Calculated properties

Hf4ZrC4 (space group I4/m, #87) | r2SCAN | interband ε_2 averaged over 800–2500 nm 18
Hf3AuN (space group Cmcm, #63) | r2SCAN | interband ε_2 averaged over 800–2500 nm 25